First-principles data

K2BaMoWO8 (R3m) by r2SCAN-L (remark: doubtful: the cell and its end members may not have kept one structure) → mixing energy relative to K2BaMo2O8 and K2BaW2O8 in the R-3m structure 0.146 meV atom⁻¹